Calculated properties

DFT (PBEsol) predicts that neutral platinum on the lanthanum site (PtLa) (next to 3 Pt) in La$_{8}$IrPt$_{5}$ [I$\bar{4}$, #82] (28-atom cell) has a density of states within about 0.4 eV of the Fermi energy of 0.737 states/eV per atom. r2SCAN+SOC predicts that substitutional cadmium on the indium site (CdIn) (3-fold site) in In$_{2}$S [R$\bar{3}$m, #166] (1 in 16) has a density of states within about 0.4 eV of the Fermi energy of 0.271 states/eV per atom. r2SCAN meta-GGA predicts that Ba$_{3}$SrMg$_{4}$ [P4/mmm, #123] has a density of states within about 0.4 eV of the Fermi energy of 0.930 states/eV per atom. WC predicts that substitutional indium on the molybdenum site (InMo) in MoP$_{2}$ [Cmc2$_{1}$, #36] (25% In) has a density of states within about 0.4 eV of the Fermi energy of 0.294 states/eV per atom.